First-principles data

Crystal, Case, Theory, Remark, Result
reaction Ta(N(CH3)2)5* → Ta(CH3NCH2)(N(CH3)2)4* + H* on Al-terminated Al3Ta(110), -, rev-vdW-DF2, "the barrier may be too low, as DFT didn't follow the whole path", "stretched C-H bond length in the TS geometry (bond breaking) 2.42 Å; magnitude of the TS imaginary frequency with the slab atoms held fixed 44 1/cm; transition-state net Bader charge of the adsorbate -0.21 e; ZPE correction to E_a,fwd -0.12 eV"
reaction Ru(Me-amd)* → Ru(CH3NC(CH3)NCH2)* + H* on Ru/Si-terminated CsCl-type RuSi(110), "Me-amd: N,N'-dimethylacetamidinate", rev-vdW-DF2, -, "stretched C-H bond length in the TS geometry (bond breaking) 1.83 Å; magnitude of the TS imaginary frequency with the slab atoms held fixed 552 1/cm; transition-state net Bader charge of the adsorbate -0.41 e; ZPE correction to E_a,fwd -0.15 eV"
reaction Ir(C2H4)2(acac)* → Ir(CH3C(O)CC(CH3)O)(C2H4)2* + H* on Ir(211), acac: acetylacetonate, rev-vdW-DF2, it probably has a faster way to split, "stretched C-H bond length in the TS geometry (bond breaking) 1.52 Å; magnitude of the TS imaginary frequency with the slab atoms held fixed 838 1/cm; transition-state net Bader charge of the adsorbate 0.13 e; ZPE correction to E_a,fwd -0.11 eV"
the reaction CH3CH2CH2* → CH3CH2CH* + H* on Ru(0001), -, rev-vdW-DF2, -, "stretched C-H bond length in the TS geometry (bond breaking) 1.54 Å; magnitude of the TS imaginary frequency with the slab atoms held fixed 752 1/cm; transition-state net Bader charge of the adsorbate -0.32 e; ZPE correction to E_a,fwd -0.10 eV"
reaction CH3CH* + O* → CH2CH* + OH* on the Mo(321) surface, -, rev-vdW-DF2, -, "stretched C-H bond length in the TS geometry (bond breaking) 1.42 Å; H-O bond length in the transition state (forming bond) 1.23 Å; magnitude of the TS imaginary frequency with the slab atoms held fixed 1511 1/cm; transition-state net Bader charge of the adsorbate -1.57 e; ZPE correction to E_a,fwd -0.12 eV"
"loss of one H atom from adsorbed CH3CHCH3 to the Co/Si-terminated CoSi(100) surface, leaving CH3CCH3* and H*", -, rev-vdW-DF2, -, "stretched C-H bond length in the TS geometry (bond breaking) 1.78 Å; magnitude of the TS imaginary frequency with the slab atoms held fixed 615 1/cm; transition-state net Bader charge of the adsorbate -0.78 e; ZPE correction to E_a,fwd -0.13 eV"
the reaction N(CH3)3* → CH3N(CH2)CH3* + H* on Al-terminated θ-CuAl2(001), -, rev-vdW-DF2, -, "stretched C-H bond length in the TS geometry (bond breaking) 1.51 Å; magnitude of the TS imaginary frequency with the slab atoms held fixed 1168 1/cm; transition-state net Bader charge of the adsorbate -0.97 e; ZPE correction to E_a,fwd -0.21 eV"
CH* → C* + H* on Co(0001), -, rev-vdW-DF2, -, "stretched C-H bond length in the TS geometry (bond breaking) 1.66 Å; magnitude of the TS imaginary frequency with the slab atoms held fixed 826 1/cm; transition-state net Bader charge of the adsorbate -0.62 e; ZPE correction to E_a,fwd -0.12 eV"
"loss of one H atom from adsorbed CHNH2 to the Al/Co-terminated CoAl(110) surface, leaving CNH2* and H*", -, rev-vdW-DF2, the saddle is mainly another motion than the bond's breaking, "stretched C-H bond length in the TS geometry (bond breaking) 1.15 Å; magnitude of the TS imaginary frequency with the slab atoms held fixed 223 1/cm; transition-state net Bader charge of the adsorbate -0.69 e; ZPE correction to E_a,fwd -0.07 eV"
elementary step CH3C(CH2)CH2* + * → CH3C(CH)CH2* + H* on W(110), -, rev-vdW-DF2, -, "stretched C-H bond length in the TS geometry (bond breaking) 1.74 Å; magnitude of the TS imaginary frequency with the slab atoms held fixed 701 1/cm; transition-state net Bader charge of the adsorbate -1.15 e; ZPE correction to E_a,fwd -0.14 eV"
elementary step Rh(C2H5)(PF3)2* + * → Rh(C2H4)(PF3)2* + H* on Rh(111), -, rev-vdW-DF2, -, "stretched C-H bond length in the TS geometry (bond breaking) 1.53 Å; magnitude of the TS imaginary frequency with the slab atoms held fixed 922 1/cm; transition-state net Bader charge of the adsorbate 0.01 e; ZPE correction to E_a,fwd -0.15 eV"
"loss of one H atom from adsorbed CH3N to the N/Ti-terminated TiN(100) surface, leaving CH2N* and H*", -, rev-vdW-DF2, -, "stretched C-H bond length in the TS geometry (bond breaking) 1.95 Å; magnitude of the TS imaginary frequency with the slab atoms held fixed 286 1/cm; transition-state net Bader charge of the adsorbate -0.93 e; ZPE correction to E_a,fwd -0.18 eV"
H transfer from adsorbed CHOH to the Ni/Si-terminated NiSi(010) surface (unit cell with b < a < c) to give COH* and H*, -, rev-vdW-DF2, -, "stretched C-H bond length in the TS geometry (bond breaking) 1.74 Å; magnitude of the TS imaginary frequency with the slab atoms held fixed 886 1/cm; transition-state net Bader charge of the adsorbate -1.35 e; ZPE correction to E_a,fwd -0.16 eV"
transfer of one hydrogen atom from adsorbed (CH3)2NNH2 to the Mo/N-terminated β-Mo2N(001) surface to leave adsorbed CH3N(CH2)NH2, -, rev-vdW-DF2, -, "stretched C-H bond length in the TS geometry (bond breaking) 1.46 Å; magnitude of the TS imaginary frequency with the slab atoms held fixed 928 1/cm; transition-state net Bader charge of the adsorbate -0.30 e; ZPE correction to E_a,fwd -0.16 eV"
the reaction CH2NH* → CHNH* + H* on Si-terminated C49-TiSi2(021) (axes a < c < b), -, rev-vdW-DF2, -, "stretched C-H bond length in the TS geometry (bond breaking) 1.59 Å; magnitude of the TS imaginary frequency with the slab atoms held fixed 926 1/cm; transition-state net Bader charge of the adsorbate -1.71 e; ZPE correction to E_a,fwd -0.18 eV"
"MoSi2(112) surface reaction cyclo[CH2CH2CH2CH2CH2CH]* → cyclo[CH2CH2CH2CH2CHCH]* + H* (tetragonal crystal structure, silicon termination)", -, rev-vdW-DF2, -, "stretched C-H bond length in the TS geometry (bond breaking) 1.87 Å; magnitude of the TS imaginary frequency with the slab atoms held fixed 558 1/cm; transition-state net Bader charge of the adsorbate -0.70 e; ZPE correction to E_a,fwd -0.19 eV"
the reaction Ni(EtCp)2* → Ni(cyclo[C(CHCH3)CHCHCHCH])(EtCp)* + H* on Si-terminated NiSi2(111), -, rev-vdW-DF2, -, "stretched C-H bond length in the TS geometry (bond breaking) 1.62 Å; magnitude of the TS imaginary frequency with the slab atoms held fixed 633 1/cm; transition-state net Bader charge of the adsorbate -0.73 e; ZPE correction to E_a,fwd -0.18 eV"
reaction cyclo[CH2CH2CH2CHCHCH]* → chd* + H* on Al-terminated γ-TiAl(110), "chd: 1,3-cyclohexadiene", rev-vdW-DF2, -, "stretched C-H bond length in the TS geometry (bond breaking) 1.58 Å; magnitude of the TS imaginary frequency with the slab atoms held fixed 1114 1/cm; transition-state net Bader charge of the adsorbate -1.09 e; ZPE correction to E_a,fwd -0.20 eV"
decomposition of adsorbed CH3CH2CH2 to adsorbed CH3CHCH2 and adsorbed H on the nitrogen-terminated (10-11) face of ε-TaN, -, rev-vdW-DF2, -, "stretched C-H bond length in the TS geometry (bond breaking) 1.47 Å; magnitude of the TS imaginary frequency with the slab atoms held fixed 532 1/cm; transition-state net Bader charge of the adsorbate -0.46 e; ZPE correction to E_a,fwd -0.13 eV"
elementary step CH3C(CH2)NC(CH3)NC(CH2)CH2* + * → CH3C(CH)NC(CH3)NC(CH2)CH2* + H* on Cu(111), -, rev-vdW-DF2, -, "stretched C-H bond length in the TS geometry (bond breaking) 1.77 Å; magnitude of the TS imaginary frequency with the slab atoms held fixed 1036 1/cm; transition-state net Bader charge of the adsorbate -0.91 e; ZPE correction to E_a,fwd -0.16 eV"
the reaction CH3CC* → CH2CC* + H* on Al/Sc-terminated Al3Sc(111), -, rev-vdW-DF2, -, "stretched C-H bond length in the TS geometry (bond breaking) 1.56 Å; magnitude of the TS imaginary frequency with the slab atoms held fixed 945 1/cm; transition-state net Bader charge of the adsorbate -1.80 e; ZPE correction to E_a,fwd -0.16 eV"
reaction Ti(N(CH3)2)* → Ti(CH3NCH2)* + H* on Si/Ti-terminated Ti5Si3(0001), -, rev-vdW-DF2, the program warned about an electronic state, "stretched C-H bond length in the TS geometry (bond breaking) 1.39 Å; magnitude of the TS imaginary frequency with the slab atoms held fixed 585 1/cm; transition-state net Bader charge of the adsorbate 0.25 e; ZPE correction to E_a,fwd -0.10 eV"